DFT results

Q: What does r²SCAN give for LaAg₂Zn₂ (I4/mmm)?
A: The permittivity at 633 nm (ε1) is -9.5 and the permittivity at 633 nm (ε2) is 12.

Q: What does r²SCAN give for YCo₂AlC (Cmcm)?
A: The permittivity at 633 nm (ε1) is 1.2 and the permittivity at 633 nm (ε2) is 20.

Task: estimate the r²SCAN result for Sr₂PdSi₃ (Fmmm).
Answer: permittivity at 633 nm (ε1) 1.6 and permittivity at 633 nm (ε2) 10

Task: estimate the r²SCAN+rVV10 result for InGe6Se8 (R-3).
Answer: permittivity at 633 nm (ε1) 14 and permittivity at 633 nm (ε2) 8.1

Task: estimate the r²SCAN result for CaPd₇Sb₂ (I4/mmm).
Answer: permittivity at 633 nm (ε1) -3.7 and permittivity at 633 nm (ε2) 19

Task: estimate the r²SCAN result for Sc₄Ru₃Al (R3̄m).
Answer: permittivity at 633 nm (ε1) -1.2 and permittivity at 633 nm (ε2) 15

Task: estimate the r²SCAN result for SrAl₂Ge₂ (I4/mmm).
Answer: permittivity at 633 nm (ε1) 22 and permittivity at 633 nm (ε2) 12

Q: What does r²SCAN give for YRuRh (Imma)?
A: The permittivity at 633 nm (ε1) is -11 and the permittivity at 633 nm (ε2) is 32.

Task: estimate the r²SCAN+rVV10 result for antiperovskite La₃AlN (Pm3̄m).
Answer: permittivity at 633 nm (ε1) -8.5 and permittivity at 633 nm (ε2) 18

Task: estimate the r²SCAN result for AuSb₂P (Pmm2).
Answer: permittivity at 633 nm (ε1) -14 and permittivity at 633 nm (ε2) 26

Task: estimate the r²SCAN result for Sc₃ZrPt₁₂ (P4/mmm).
Answer: permittivity at 633 nm (ε1) 20 and permittivity at 633 nm (ε2) 34

Task: estimate the r²SCAN result for MgPdAu (P63/mmc).
Answer: permittivity at 633 nm (ε1) -8.4 and permittivity at 633 nm (ε2) 12

Task: estimate the r²SCAN result for RhPdSi (F4̄3m).
Answer: permittivity at 633 nm (ε1) -4.5 and permittivity at 633 nm (ε2) 20

Q: What does r²SCAN give for TiTaNb2Mo (P21/m)?
A: The permittivity at 633 nm (ε1) is -3.6 and the permittivity at 633 nm (ε2) is 21.

Q: What does r²SCAN give for Ba₂YbReO₆ (Fm3̄m)?
A: The permittivity at 633 nm (ε1) is 2.3 and the permittivity at 633 nm (ε2) is 0.80.

Q: What does r²SCAN+rVV10 give for PtTe2 (P63mc)?
A: The permittivity at 633 nm (ε1) is 4.8 and the permittivity at 633 nm (ε2) is 23.

Task: estimate the r²SCAN result for Zr₄AgSi₄ (C2/m).
Answer: permittivity at 633 nm (ε1) 4.1 and permittivity at 633 nm (ε2) 19

Q: What does r²SCAN give for TiVMnN (I4mm)?
A: The permittivity at 633 nm (ε1) is 8.7 and the permittivity at 633 nm (ε2) is 19.

Q: What does r²SCAN give for ScZr₃Ir₄ (Pmmm)?
A: The permittivity at 633 nm (ε1) is 0.87 and the permittivity at 633 nm (ε2) is 22.

Task: estimate the r²SCAN result for CaMg₃Zn₃ (P6₃/m).
Answer: permittivity at 633 nm (ε1) -24 and permittivity at 633 nm (ε2) 22

Q: What does r²SCAN+rVV10 give for Ca₄BiAsN (Cmcm)?
A: The permittivity at 633 nm (ε1) is 3.3 and the permittivity at 633 nm (ε2) is 0.28.

Q: What does r²SCAN give for Sc2MgAl (P4/mmm)?
A: The permittivity at 633 nm (ε1) is -1.9 and the permittivity at 633 nm (ε2) is 24.

Task: estimate the r²SCAN result for TiMnNiGa (F4̄3m).
Answer: permittivity at 633 nm (ε1) 1.7 and permittivity at 633 nm (ε2) 24

Task: estimate the r²SCAN result for V₂FeCo₉ (P4/mmm).
Answer: permittivity at 633 nm (ε1) -10 and permittivity at 633 nm (ε2) 35